Computed values

1. hydroxylated m-HfO2(-111), OH_t = 2.3 nm⁻² and OH_br = 2.3 nm⁻² (t = terminal, br = bridging), reaction O-H* + Ti(OiPr)4 → O-Ti(OiPr)3* + iPrOH (first ligand exchange), periodic surface cell, 1.31 nm²: HSE06-D3(BJ)//r²SCAN+rVV10 (remark: not checked against measurements; includes a rearrangement after desorption) desorption energy E_des (gaseous product) -0.37 eV
2. SiHI3(ads) → SiHI2(ads) + I(ads) on Si-terminated CoSi2(111): RPBE//rev-vdW-DF2 (remark: not checked against measurements) reaction energy with each species adsorbed separately -1.09 eV
3. reaction CHCHCHC* + O* → CCHCHC* + OH* on the Ni(111) surface: rev-vdW-DF2 (remark: this method missed its lab check) barrier height from the separately adsorbed reactants 1.44 eV
4. a-SiO2 with a surface Si-CH3 concentration of 4.1 × 10¹⁴ cm⁻², etch step (*O)3Si(CH3) + HF(g) + HF(g) → (*O)3SiF + CH4(g) + HF(g) (HF replacing CH3, with a second HF as the proton's relay), four-coordinate Si site, Si-O = 1.62/1.64/1.67 Å and Si-C = 1.85 Å in the initial state, 1.85 Å bond dissociates, 1.45 nm² periodic cell: r²SCAN+rVV10 (remark: not checked against measurements; may include the release of crowding strain; one patch of a glass that a learned potential made; one site of one small amorphous model) ΔE (separated reactants → separated products) -1.71 eV, E(adsorbed products) − E(separated reactants) -2.14 eV, energy required to desorb both gaseous products 0.44 eV
5. TiBr3 adsorbed on Al-terminated Al3Ti(110): detailed balance with unit sticking on optB88-vdW//rev-vdW-DF2 (remark: the same calculation in rev-vdW-DF2 missed its lab check on binding energies; the program warned about an electronic state) log10 of the desorption rate constant in s⁻¹ at 200 °C -10.3, log10 of the desorption rate constant in s⁻¹ at 300 °C -5.5, log10 of the desorption rate constant in s⁻¹ at 400 °C -2.1
6. NH3 adsorbed on the Ru(0001)(2×2)-O surface with O in hcp hollows at 1/4 ML, molecular adsorbate, areal density 0.99 nm⁻²: vdW-DF2 (remark: not checked against measurements) adsorption energy E_ads (negative = exothermic) -1.20 eV
7. diamond cubic Si (space group Fd-3m), In on Si's site next to interstitial Fe, charge 0, spin 3/2, about C2v symmetry, nucleus: Fe with 9 Si at 2.42 to 2.81 Å and 1 In at 2.74 Å, part of the defect and with the most spin: PBEsol on HSE06 geometries net spin within the atom's Voronoi cell 2.179 electrons
8. I41/amd TiO2 (anatase) as a freestanding (001) slab 6 cation layers thick, peroxo groups on both faces, from 2 extra O on each per 57 Å², 2×2 cell: one-shot HSE06 on r²SCAN+rVV10 orbitals and geometries (remark: not checked against measurements; one-shot gaps come out too wide in this compound; the k-mesh can miss a band edge) E_vac − E_CBM(bulk) averaged over both faces 4.49 eV
9. the reaction MoF6* → MoF5* + F* on Mo(321) precovered with 10.8 H per nm², 1.11 nm² cell: rev-vdW-DF2 (remark: this method missed its lab check on clean surfaces' barriers; an adsorbed state may be short-lived; a ligand has nearly left the adsorbed molecule; further bonds break past the saddle) activation barrier relative to the adsorbed reactant 0.01 eV
10. pristine (0001) facet of β-phase Si3N4, surface Si atom (bonded to 3 N, and to P of the adsorbate; 0.1 Å below the adsorbate-free surface's top heavy atom) beside reacted PH3 (split into PH2 (on Si) and H (on N)), adsorbed at an areal density of 0.67/nm²: HSE06 ΔSCF on r²SCAN+rVV10 geometries (remark: its lab check passed, but had no case like this; the surface is metastable, as it has a lower form; other products may be lower) EB(Si 2p3/2) (adsorbate-free surface E_vac = 0, calibrated to one experimental line) 106.04 eV, ΔBE(Si 2p3/2) vs. the substrate peak -0.77 eV
11. nitrogen-deficient layered hexagonal Al0.67Sc0.33N (no buckling allowed) with Be at a cation fraction of 6.25% compensated by vacancies at 2.08% of the nitrogen positions, zero pressure, one Al29Sc16Be3N47 SQS: PBEsol (remark: not checked against measurements) total energy difference with respect to the wurtzite phase 56.8 meV per formula unit
12. amorphous indium gallium zinc oxide with an atomic ratio of In:Ga:Zn = 1:3:2, Zn atom (with a share of the trapped electrons; neighbours O at 1.88, 2.01 and 2.14 Å; nearest metal Ga at 2.44 Å; 1.4 Å from the defect) at an O vacancy (charge 0; the missing O was bonded to 1 Ga and 3 Zn; nearest metals Zn at 1.4 Å, Ga at 1.6 Å, Zn at 2.0 Å, Zn at 2.0 Å and Ga at 3.1 Å): LAK on r²SCAN geometries (remark: such values missed their lab check; a learned potential made the glass) C_Q(⁶⁷Zn) 25.8 MHz, asymmetry parameter of the nuclear quadrupole interaction 0.69